r²SCAN+U predicts that Ag$_2$FeO$_4$ (silver iron oxide) (Fddd, no. 70) has an elastic tensor component C$_{44}$ of 5.4 GPa, an elastic tensor component C$_{55}$ of 45.8 GPa and an elastic tensor component C$_{66}$ of 21.3 GPa. r2SCAN gives LiSGaF (F$_6$GaLiSr) (P$\bar{3}$1c, no. 163) an elastic tensor component C$_{11}$ of 98.9 GPa, an elastic tensor component C$_{12}$ of 41.4 GPa, an elastic tensor component C$_{13}$ of 47.3 GPa, an elastic tensor component C$_{33}$ of 95.6 GPa, an elastic tensor component C$_{44}$ of 41.9 GPa and an elastic tensor component C$_{15}$ of 18.3 GPa. r2SCAN predicts that AuGeP (C2, no. 5) has an elastic tensor component C$_{44}$ of 73.5 GPa, an elastic tensor component C$_{55}$ of 75.7 GPa, an elastic tensor component C$_{66}$ of 29.2 GPa, an elastic tensor component C$_{15}$ of -31.5 GPa, an elastic tensor component C$_{25}$ of -1.9 GPa and an elastic tensor component C$_{35}$ of -54.5 GPa. r2SCAN gives delta′-NbN (P63/mmc) an elastic tensor component C$_{11}$ of 618 GPa, an elastic tensor component C$_{12}$ of 223 GPa, an elastic tensor component C$_{13}$ of 164 GPa, an elastic tensor component C$_{33}$ of 668 GPa and an elastic tensor component C$_{44}$ of 210 GPa.